{"compound": "Pt2AgSe4", "space_group": "P2/m", "system": "neutral Ag vacancy, 28-atom cell", "method": "PBE0-1/3", "remark": "doubtful", "net spin moment of the cell [μB]": 0.000, "largest spin moment on one atom [μB]": 0.000}
{"compound": "tetragonal Zr₄CoGa (101) surface", "space_group": "P4/mcc", "system": "thickness t = 8.3 Å", "method": "vdW-DF3-opt1", "work function [eV]": 3.80}
{"compound": "ScPS4", "system": "neutral S vacancy (site 2 of 4) in a sheet, 36-atom cell, from the pure elements", "method": "HSE", "formation energy [eV]": 1.29}
{"compound": "monoclinic Zr₅Ru₆Al", "space_group": "C2/m", "system": "Hf_{Zr} center (site 3 of 3), 1 in every 10 substituted", "method": "GGA-PBEsol", "substitution energy [eV]": -0.26}
{"compound": "Co3Ni2", "space_group": "R-3m", "system": "(10-11) surface, 8.5 Å film", "method": "GAM", "density of states within about 0.2 eV of the Fermi level [states/eV per atom]": 1.189, "spin polarisation near the Fermi level [%]": -76.09, "largest spin moment on one atom [μB]": 1.915}
{"compound": "tetragonal Ba₃Cu₂Fe₂O₅Se₂", "space_group": "I4/mmm", "system": "neutral V_{Se} center, 28-atom host supercell, chemical potentials taken from the elemental phases", "method": "r²SCAN", "remark": "not the ground state", "formation energy [eV]": 3.12}
{"compound": "La2Pt3NiIn2", "space_group": "P3m1", "system": "(11-20) surface, 6.9 Å film", "method": "r²SCAN", "mean distance to the nearest neighbour [Å]": 2.719, "distance between the film's outermost nuclei [Å]": 4.970, "shortest distance between two atoms [Å]": 2.551}
{"compound": "monoclinic Ti₃SiO₈", "space_group": "P2/m", "system": "Al_{Si} center, 1 in every 4 substituted", "method": "r2SCAN+D3(BJ)-ATM", "substitution energy [eV]": 0.61}
{"compound": "Sr2Zr2Sb2OF2", "space_group": "I4/mmm", "system": "(100) surface, 8.6 Å film", "method": "BLYP", "density of states within about 0.2 eV of the Fermi level [states/eV per atom]": 0.259}
{"compound": "ZrSn2S4Se2", "space_group": "C2/m", "method": "PET-MAD-S 1.6+D3(BJ) (machine-learned potential)", "formation energy [eV/atom]": -0.95}
{"compound": "monoclinic Ga₂Ti₂O₇", "space_group": "P2₁/c", "system": "Al_{Ga} center, 1 in every 8 substituted", "method": "MACE-MPA-0 (machine-learned potential)", "substitution energy [eV]": -2.81}
{"compound": "TiCoGe2", "space_group": "P4/nmm", "system": "(100) surface, 7.4 Å film", "method": "HSE", "remark": "doubtful: it includes the strain energy of another functional's geometry", "surface energy [J/m2]": 1.82}